Simulation summary

With r2SCAN, we obtain for W₂RuB₆ (Cmcm, #63) a ρ of 10.60 g/cm^3, a decomposition energy (negative if stable) of 9 meV atom⁻¹, an E_coh of 6.95 eV/atom and an electronic DOS g(E_F) of 0.21 per eV per atom.
With r²SCAN+rVV10, we obtain for CdCr₂Te₃ (I-4m2, #119) a ρ of 5.28 g/cm^3, a decomposition energy (negative if stable) of 186 meV atom⁻¹, an E_coh of 2.98 eV/atom and an electronic DOS g(E_F) of 0.48 per eV per atom.
With r²SCAN+rVV10, we obtain for K₃NbO₄ (P-1, #2) a ρ of 3.59 g/cm^3 and an E_coh of 4.99 eV/atom.
With r2SCAN, we obtain for Pt₃Sn₂Bi (Cmcm, #63) a ρ of 13.48 g/cm^3, a decomposition energy (negative if stable) of 18 meV atom⁻¹, an E_coh of 4.79 eV/atom and an electronic DOS g(E_F) of 0.39 per eV per atom.
With r²SCAN+rVV10, we obtain for CsCuSiTe₃ (C222₁, #20) a ρ of 5.00 g/cm^3, a decomposition energy (negative if stable) of 26 meV atom⁻¹ and an E_coh of 3.34 eV/atom.
Calculations on ordered NaIn₀.₅Al₀.₅Sn₂ (P2₁, #4) with r²SCAN+rVV10 yield a ρ of 4.87 g/cm^3, a decomposition energy (negative if stable) of 5 meV atom⁻¹ and an E_coh of 3.00 eV/atom.
With r2SCAN, we obtain for BaPdSi3 (I4mm) a ρ of 5.46 g/cm^3, a decomposition energy (negative if stable) of 28 meV atom⁻¹, an E_coh of 4.53 eV/atom and an electronic DOS g(E_F) of 0.35 per eV per atom.
With r2SCAN, we obtain for Li₃MgHf₈Zr₄N₁₆ (Fmm2, #42) a ρ of 9.35 g/cm^3, a decomposition energy (negative if stable) of 20 meV atom⁻¹, an E_coh of 6.70 eV/atom and an electronic DOS g(E_F) of 0.15 per eV per atom.
Calculations on Mg₂Pt₃O₈ (R-3m, #166) with r2SCAN yield a ρ of 8.23 g/cm^3, a decomposition energy (negative if stable) of 152 meV atom⁻¹ and an E_coh of 4.54 eV/atom.
Calculations on CdAlSiAs₃ (P2₁, #4) with r2SCAN yield a ρ of 4.59 g/cm^3, a decomposition energy (negative if stable) of 16 meV atom⁻¹ and an E_coh of 3.32 eV/atom.
Calculations on MgCu2-type BaPd₂ with r²SCAN+rVV10 yield a ρ of 9.23 g/cm^3, a decomposition energy (negative if stable) of -90 meV atom⁻¹, an E_coh of 4.36 eV/atom and an electronic DOS g(E_F) of 0.17 per eV per atom.
Calculations on Cr₃Tc₂C₄ (R3m, #160) with r2SCAN yield a ρ of 7.95 g/cm^3, a decomposition energy (negative if stable) of 113 meV atom⁻¹, an E_coh of 5.86 eV/atom and an electronic DOS g(E_F) of 0.50 per eV per atom.